First-principles data

PBEsol, harmonic predicts that Au$_2$Si$_2$Th (I4/mmm, No. 139) (element: Au) has an Au RMS thermal displacement per Cartesian direction at 298 K from PBEsol of 0.102 Å. PBEsol, harmonic predicts that YAu2Al2 (I4/mmm) (element: Au) has an Au RMS thermal displacement per Cartesian direction at 298 K from PBEsol of 0.097 Å.